Simulation summary

## thermal ALD of TiSi2 on Si-terminated C49-TiSi2(021) (axes a < c < b) from TiBr4, then SiH4, then H2, doses: 10 Pa for 2 s then 100 Pa for 10 s then 100 Pa for 10 s, with 5 s purges
a mean-field microkinetic model on optB88-vdW//rev-vdW-DF2 (worse than guessing on published processes) results
remark: this model missed its lab check; some by-products' volatility is assumed; no growth of TiSi2; that may be false, as this functional puts deposition too far uphill; not yet steady
net Si growth per cycle (100 °C): 0.0057 atoms/nm²
net Ti growth per cycle (100 °C): 0.00 atoms/nm²